Simulation summary

transition-state theory on optB88-vdW//r2SCAN+rVV10 (no better than guessing on published processes) gives the initial uptake of bis(2,4-dimethylpentadienyl)ruthenium with no inhibitor on bare cubic TaN(100), distorted versus amorphous SiO2 with 4.1 OH per nm² (precursor at 10 Pa) (remark: r2SCAN+rVV10 missed its lab check on sticking probabilities; first steps on ideal surfaces, not a film's selectivity; one patch of a glass that a learned potential made; the limits are for a further step that takes 1 s or no time; the slab has a lower form; this approach missed its lab check on selectivity; uptake on SiO2 is rough; uptake on TaN(100) may be too high) a lower limit of log10 of the uptake rate on TaN(100) over that on SiO2 (150 °C) of 0.0 and a upper limit of log10 of the uptake rate on TaN(100) over that on SiO2 (150 °C) of 6.0.